Simulation summary

| compound | symmetry | method | result |
|---|---|---|---|
| Cl₇Ga₂OSb | P2₁/m, No. 11 | r2SCAN+rVV10 shifted to the HSE06 gap | refractive index at long wavelengths 1.81; electronic permittivity 3.29; refractive index at 589 nm 1.85; birefringence at long wavelengths 0.035; birefringence at 589 nm 0.040; Abbe number 28 |
| perovskite europium manganite | - | r2SCAN+U | calculated whole band gap of the insulating spin 3.92 eV |
| CaLaMg₄ | Imm2, No. 44 | r²SCAN | states at the Fermi level per eV per atom of its element (Ca 3d) 0.80; states at the Fermi level per eV per atom of its element (La 5d) 2.25; states at the Fermi level per eV per atom of its element (La 4f) 0.13 |
| AuCNb₂ | P6₃/mmc, No. 194 | r²SCAN | states at Fermi level with spin-orbit coupling 0.53 per eV per atom |
| NiO₆Pd₂Rb₂ | C2/m, No. 12 | r2SCAN+U | electrons per atom (filled shells, O 2p) 5.0; band centre from the valence band top (filled shells, O 2p) -2.90 eV |
| BCsO₁₁S₃ | P2₁/c, No. 14 | r²SCAN | electrons per atom (filled shells, Cs 5p) 6.0; band centre from the valence band top (filled shells, Cs 5p) -4.52 eV; electrons per atom (filled shells, B 2p) 1.1; band centre from the valence band top (filled shells, B 2p) -7.52 eV; electrons per atom (filled shells, S 3p) 1.4; band centre from the valence band top (filled shells, S 3p) -6.36 eV |
| BaF₈La₂ | C2/m, No. 12 | r²SCAN | electron effective mass 16.00 m_e |
| CoNi₆Rh | P4/mmm, No. 123 | r²SCAN | magnetic moment 0.9 μB/atom |
| Ca₃PSb | Pmmn, No. 59 | r2SCAN+rVV10 | nearest neighbours (Ca–P) 2.88 Å; nearest neighbours (Ca–Sb) 3.02 Å |
| FrMgP | P4/nmm | HSE | calculated least direct gap 1.90 eV; calculated band gap with spin-orbit coupling 1.83 eV; calculated least direct gap with spin-orbit coupling 1.83 eV |
| FeO₈OsSr₄ | Cmmm, No. 65 | r2SCAN+U | hole mass (along c) 1.1 m_e; hole mass (along a) 2.3 m_e |
| Fe₅Gd₃O₁₂ garnet | - | HSE | calculated band gap 3.2 eV |